First-principles data

| Crystal | Space group | System | Method | Result |
|---|---|---|---|---|
| PbCdZnSe3 | P3m1, #156 | - | B3LYP | calculated band gap 2.13 eV |
| lithium hexafluorostannate | R3, #146 | - | PBEsol | electron band mass 0.85 m0 |
| Hf2Co2Cu | P4/mbm, #127 | on the lattice of Hf2Co2Au | PBEsol | K_0 138 GPa |
| Ti2Ir3Ru3 | P-3m1, #164 | - | MACE-MPA-0 (machine-learned potential) | formation energy -0.47 eV per atom |